## Rh14NiMn (space group P4/mmm, tetragonal)
DFT-r2SCAN results
electrons per atom (filled shells, Mn 3d): 5.5
band centre from the Fermi level (filled shells, Mn 3d): -2.98 eV
electrons per atom (filled shells, Ni 3d): 8.7
band centre from the Fermi level (filled shells, Ni 3d): -2.12 eV
electrons per atom (filled shells, Rh 4d): 8.2
band centre from the Fermi level (filled shells, Rh 4d): -3.04 eV